First-principles data

| formula | space group | case | theory | remark | result |
|---|---|---|---|---|---|
| ZrIrCuIn | F-43m | - | DFT-LDA | - | mean density of states in a window of roughly ±0.2 eV centred on EF 0.714 states/eV per atom; ⟨vF⟩ 3.699 10⁵ m/s |
| marcasite-type RuN2 | - | +4.5% uniaxial deformation along [001] | HSE12s | - | calculated electronic band gap 0.0 eV |
| RbTlCuAuI4 | C2 | +1% uniaxial deformation along [100] | HSE06+BSE | doubtful: the k-points may have missed a band edge, or a crossing of bands | lowest bright exciton energy 2.661 eV |
| Cd3BeS3Te | R3m | - | HSE06 hybrid DFT | - | formation enthalpy -0.7 eV per atom |
| Al3AsSb2 | Pmm2 | - | DFT (PBEsol) | - | calculated electronic band gap 0.6 eV |
| Rh2CoNi | C2/m | - | DFT (PBEsol) | without LO-TO splitting | highest optical phonon frequency at Γ 275 cm^-1 |
| Sr3Al | P4/mmm | - | DFT (PBEsol) | - | volume per atom 40 Å³ per atom |
| TiCoSi | P4/nmm | - | BEEF-vdW | - | volume per atom 13 Å³ per atom |